Relaxed structures from a DFT study of the aqueous cleavage of the Si-O bond of Si(OH)3-OH by H3PO4; 2 further explicit waters

They can include metastable forms and fragments. Learned potentials proposed many of the starting structures.

The reactants' complex (11 H, 10 O, 1 P and 1 Si atoms, singlet), relaxed in B3LYP-D4 in a continuum of water:
23
pbc="F F F"
O -0.051 -1.883 -1.831
Si -1.062 -1.606 -0.591
O -2.417 -2.49 -0.803
O -0.452 -2.007 0.881
O -1.325 0.012 -0.511
O 0.561 1.699 -1.277
P 1.978 1.075 -0.975
O 3 2.09 -1.623
O 2.305 1.268 0.534
O 2.096 -0.322 -1.475
O 0.736 0.168 2.193
O -1.815 1.262 1.809
H 0.786 -1.347 -1.81
H 0.464 -0.7 1.821
H -0.26 -2.932 1.095
H -1.612 0.432 0.344
H -2.863 -2.477 -1.663
H 3.076 2.03 -2.592
H -0.104 0.679 2.191
H 1.659 0.807 1.211
H -2.514 0.937 2.399
H -1.979 2.214 1.715
H -0.205 1.091 -1.043

The products' complex (11 H, 10 O, 1 P and 1 Si atoms, singlet), relaxed in B3LYP-D4 in a continuum of water:
23
pbc="F F F"
O -0.991 1.643 1.354
Si -1.255 1.216 -0.179
O -2.439 0.1 -0.393
O -1.565 2.601 -0.972
O 3.274 0.737 1.158
O 0.542 -1.694 -2.004
P 0.869 -0.882 -0.712
O 2.37 -0.512 -0.909
O 0.072 0.485 -0.838
O 0.544 -1.563 0.57
O -2.015 -2.001 -2.224
O 0.942 0.225 2.577
H -0.318 1.153 1.899
H -2.325 -1.324 -1.583
H -1.936 2.564 -1.867
H 3.381 1.686 0.99
H -3.34 0.278 -0.08
H 2.778 -0.006 -0.113
H -2.328 -2.85 -1.874
H -0.457 -1.885 -2.128
H 2.516 0.665 1.787
H 0.875 -0.043 3.507
H 0.806 -0.591 2.035

An intermediate (11 H, 10 O, 1 P and 1 Si atoms, singlet), relaxed in B3LYP-D4 in a continuum of water:
23
pbc="F F F"
O -1.833 0.272 -1.084
Si -0.329 -0.488 -1.139
O 1.008 0.483 -1.505
O -0.076 -2.056 -0.522
O -0.51 -1.146 -2.724
O 1.365 -0.148 2.582
P 0.75 0.77 1.564
O -0.163 0.04 0.581
O -0.108 1.872 2.282
O 1.856 1.517 0.712
O -2.024 2.476 0.612
O 1.052 -2.507 1.687
H -2.366 0.175 -1.887
H 1.363 0.396 -2.401
H -0.07 -2.761 -1.187
H -0.675 -0.509 -3.433
H 1.231 -1.567 2.109
H 1.743 1.264 -0.255
H -0.851 2.213 1.674
H -1.995 1.723 -0.028
H -1.868 3.271 0.079
H 0.587 -2.356 0.753
H 1.913 -2.936 1.531

An intermediate (11 H, 10 O, 1 P and 1 Si atoms, singlet), relaxed in B3LYP-D4 in a continuum of water:
23
pbc="F F F"
O 2.418 0.314 -0.706
Si 1.543 -0.051 0.661
O 2.908 -0.505 1.591
O 1.084 1.127 1.766
O 0.758 -1.548 0.732
O -1.69 -1.277 0.07
P -1.472 0.172 -0.495
O -2.417 1.168 0.217
O -1.963 0.206 -1.966
O -0.012 0.536 -0.342
O -0.932 -1.508 -3.569
O -1.328 2.208 2.234
H 1.882 0.592 -1.462
H 3.564 -1.045 1.131
H 1.7 1.198 2.511
H 1.189 -2.196 1.308
H -0.801 -1.62 0.418
H -2.015 1.627 1.069
H -1.547 -0.49 -2.596
H -1.235 -2.41 -3.37
H 0.033 -1.541 -3.461
H -0.4 1.869 2.106
H -1.268 3.174 2.154

An intermediate (11 H, 10 O, 1 P and 1 Si atoms, singlet), relaxed in B3LYP-D4 in a continuum of water:
23
pbc="F F F"
O -2.048 -1.001 -0.89
Si -0.734 -0.611 0.505
O -1.753 -1.491 1.461
O -0.989 1.021 0.277
O 0.39 -1.356 -0.466
O 2.832 0.461 1.834
P 1.376 0.763 2.354
O 1.383 0.84 3.832
O 0.929 2.13 1.676
O 0.431 -0.322 1.77
O 2.883 -0.24 -0.671
O -1.865 0.282 -3.139
H -2.979 -1.018 -0.614
H -1.477 -1.554 2.387
H -1.604 1.326 -0.405
H 0.065 -1.79 -1.269
H 2.9 0.238 0.845
H -1.99 -0.509 -1.777
H 0.163 1.984 1.054
H 2.839 0.512 -1.282
H 1.99 -0.661 -0.709
H -1.274 -0.162 -3.769
H -1.47 1.159 -3.004

An intermediate (11 H, 10 O, 1 P and 1 Si atoms, singlet), relaxed in B3LYP-D4 in a continuum of water:
23
pbc="F F F"
O -0.753 -1.275 1.062
Si 0.371 -0.901 -0.103
O 0.147 0.487 -0.965
O 1.416 -2.056 -0.645
O -0.922 -1.843 -1.403
O 2.677 -0.003 3.271
P 1.524 0.435 2.456
O 0.129 0.082 3.132
O 1.468 -0.193 1.033
O 1.555 1.998 2.284
O -0.059 2.836 0.432
O -1.601 0.111 -3.079
H -1.588 -1.674 0.779
H -0.051 2.025 -0.133
H 2.276 -2.062 -0.197
H -1.297 -1.278 -2.13
H -0.428 0.487 -1.76
H -0.44 -0.467 2.526
H 0.893 2.371 1.606
H -0.976 2.928 0.736
H -0.532 -2.626 -1.826
H -1.321 0.112 -4.009
H -2.487 0.506 -3.068
